Calculated properties

With DFT (r2SCAN), we obtain for ordered Ga0.5Al0.5N (space group No. 156) (-1% biaxial strain in the (11-20) plane) a calculated energy gap of 3.46 eV. Calculations on cubic BaCl2 (space group Fm-3m) with DFT (LDA) yield a calculated energy gap of 5.32 eV.